When the (10-10) Sr2AsCl surface [R-3m] (thickness t = 7.7 Å) is calculated with HISS, the calculated band gap is 0.00 eV.

When Br at the S position (BrS) (site 1 of 5) in Cu2Ba3Cs2Sb2S10 [P-1] (sublattice concentration 1/20) is calculated with DFT-r2SCAN, the substitution energy is 0.15 eV.

We ran optB88-vdW on the (010) surface of SrS3 [Aea2] (12.1 Å film) and found that its ionization energy is 5.08 eV.

When the (110) ordered Sr0.2Ca0.8S surface [C2/m] (thickness t = 11.4 Å) is calculated with HISS, the calculated smallest direct gap is 3.248 eV.

When the neutral Ta self-interstitial (Ta(i)) in ordered Ta1.75Nb0.25N [P3m1] (48-atom host supercell) is calculated with DFT-HSE06, the density of states within about 0.4 eV of the Fermi level is 0.362 states/eV per atom.

When the (001) SnSrF6 surface [Fm-3m] (thickness t = 8.7 Å) is calculated with DFT-PBEsol, the electron affinity is 3.89 eV.

We ran BEEF-vdW on Co6BSnPb [F-43m] and found that its formation energy is 0.12 eV per atom.

When Sc2PdAu [P4/mmm] is calculated with DFT-HSE06, the density of states within about 0.4 eV of the Fermi level is 0.527 states/eV per atom.

When the (110) Al3Co2Nb surface [P4/mmm] (thickness t = 8.0 Å) is calculated with MS-PBEl (remark: doubtful: it includes the strain energy of another functional's geometry), the surface energy is 2.28 J/m².

We ran DFT-r2SCAN on an isolated sheet of ScSeCl [Pmmn] (2-layer) and found that its ionization energy is 6.34 eV.

When Sc3Pd2Al3Ga [P-6] is calculated with SevenNet-0 (machine-learned potential), the volume is 18.0 Å³ per atom.

When neutral H at an interstitial site (H(i)) in Cr4NiCoS8 [I-4m2] (28-atom host supercell) is calculated with DFT-PBEsol (remark: doubtful), the density of states within about 0.4 eV of the Fermi level is 0.521 states/eV per atom, the spin polarisation near the Fermi level is 57.60 %, the net spin moment of the cell is 15.79 μB and the largest spin moment on one atom is 2.404 μB.

We ran DFT-r2SCAN on the (110) Au4RhY5 surface [P4/mmm] (thickness t = 5.0 Å) and found that its density of states within about 0.2 eV of the Fermi level is 0.906 states/eV per atom.

We ran PBEsol+D3 on ordered MgS0.5Te0.5 [I-42d] and found that its volume is 27.3 Å³ per atom.

We ran DFT-PBEsol on the (100) surface of Au4InSi [P-1] (8.9 Å film) and found that its mean distance to the nearest neighbour is 2.508 Å, its distance between the film's outermost nuclei is 7.128 Å and its shortest distance between two atoms is 2.390 Å.

We ran r²SCAN+rVV10 on a neutral F vacancy defect (VF) in HfMnF6 [Fm-3m] (32-atom host supercell) and found that its net spin moment of the cell is 19 μB and its largest spin moment on one atom is 4.449 μB.

We ran MACE-MPA-0 (machine-learned potential) on the (110) surface of SnCoGe [F-43m] (6.2 Å film) and found that its surface energy is 0.92 J/m².

When Pb5Co11 [Pm-3m] is calculated with DFT (LDA), the density of states within about 0.4 eV of the Fermi level is 1.386 states/eV per atom, the spin polarisation near the Fermi level is -60.33 %, the highest zone-centre vibration of the computed cell is 246.7 cm⁻¹, the largest spin moment on one atom is 1.546 μB, the magnetocrystalline anisotropy (positive for an easy axis) is 0.000 meV/atom and the magnetocrystalline anisotropy per volume (positive for an easy axis) is 0.000 MJ/m³.

We ran MS1 on Ni5PdPt2 [R3m] and found that its density of states within about 0.4 eV of the Fermi level is 0.648 states/eV per atom, its spin polarisation near the Fermi level is -42.80 % and its largest spin moment on one atom is 1.049 μB.

We ran DFT-HSE06 on a neutral Pt vacancy defect (VPt) (next to 4 Ge, 4 Pt and 2 Si) in PdPt7Ge3Si5 [Pm] (32-atom host supercell) and found that its density of states within about 0.4 eV of the Fermi level is 0.206 states/eV per atom.

We ran DFT-PBEsol on the (110) AuMgBa2 surface [P4/mmm] (thickness t = 11.4 Å) and found that its surface energy is 0.44 J/m².

We ran MACE-MPA-0 (machine-learned potential) on RhIrCo2Y2 [C2/m] (remark: not the ground state) and found that its volume is 16.9 Å³ per atom.

When a neutral Ge vacancy (4-fold site) in LaPtGe2 [P21/m] (32-atom cell, from the pure elements) is calculated with MACE-MPA-0 (machine-learned potential), the formation energy is 1.42 eV.

When the (110) TlLiSe2 surface [I-42d] (thickness t = 4.2 Å) is calculated with WC, the ionization energy is 5.81 eV.